We ran PBEsol0 on ZrVI6 in P-31m (at a pressure of 2 GPa) (remark: not the ground state) and found that its net spin moment is 0.38 μB per atom.
When Sr2RuInO6 in Fm-3m (on the lattice of Sr2RuAlO6) is calculated with WC (remark: doubtful: the gap is so narrow that the bands may be crossed or inverted), the theoretical band-gap energy is 0.13 eV.
When FeIr2Mg3 in P4/mmm is calculated with r2SCAN (remark: not the ground state), the lowest zone-center optical phonon frequency (negative if imaginary) is 88.64 cm-1.
When BaPdCdGa in R3m (on the lattice of BaPdInGa) is calculated with r²SCAN+SOC, the average DOS within approximately ±0.2 eV of the Fermi level is 0.558 states/eV per atom and the mean Fermi speed is 5.264 10⁵ m/s.
We ran PBEsol on Mg2ZnCdTi2O8 in Imm2 and found that its mh* (harmonic average over directions) is 0.910 m_0, its Hill-averaged shear modulus GH is 58.14 GPa, its Hill-averaged Young's modulus is 155.0 GPa, its Poisson's ratio (Voigt–Reuss–Hill average) is 0.334 and its longitudinal sound speed in the polycrystalline material is 6.981 km/s.
When BaTaNbO6 in Cm (-0.75% uniaxial strain along [001]) is calculated with r²SCAN+SOC, the volume is 15.6 Å^3/atom.
When ScRhZn4 in F-43m is calculated with PBEsol, the C44 is 83.34 GPa, the Poisson's ratio (Voigt–Reuss–Hill average) is 0.241, the longitudinal sound speed in the polycrystalline material is 5.574 km/s, the polycrystalline shear wave velocity is 3.256 km/s and the ΘD (elastic) is 445.0 K.
When Mg3Ca in Pm-3m is calculated with PBEsol, the volume is 26.5 Å^3/atom.
We ran HSE06 on Nb4Mn in I4/m (+3% biaxial strain in the (001) plane) and found that its average DOS within approximately ±0.2 eV of the Fermi level is 0.690 states/eV per atom, its strain energy is 24.35 meV/atom and its avg. in-plane stress (+ = tension) is 7.758 GPa.
We ran AM05 on Hf4PdPt3Ge4 in P-43m and found that its formation enthalpy is -0.92 eV per atom.
We ran MACE-MPA-0 (machine-learned potential) on VWRhAu in Pmmm and found that its Hill-averaged shear modulus GH is 92.44 GPa, its Hill-averaged Young's modulus is 245.3 GPa, its Poisson's ratio (Voigt–Reuss–Hill average) is 0.327, its longitudinal sound speed in the polycrystalline material is 4.959 km/s, its polycrystalline shear wave velocity is 2.516 km/s and its ΘD (elastic) is 338.9 K.
When TaTiRu6 in P4/mmm is calculated with PBEsol, the resistivity ρ at 300 K is 21.8 μΩ cm.
When BiInS3 in P21/m is calculated with r2SCAN, the formation enthalpy is -0.60 eV per atom.
When ScRhPtAu in Pmmm is calculated with r²SCAN+SOC, the formation enthalpy is -0.85 eV per atom.
When Sc3AlN in Cmmm is calculated with r2SCAN, the ρ_calc is 3.380 g/cm³, the ⟨dNN⟩ is 2.359 Å, the length of lattice vector a is 6.241 Å, the length of lattice vector b is 12.63 Å, the lattice constant c is 4.385 Å and the average distance from the N site to its 6 nearest neighbors is 2.198 Å.
When Sr2OTe in P4/nmm is calculated with SevenNet-0 (machine-learned potential), the volume is 27.7 Å^3/atom.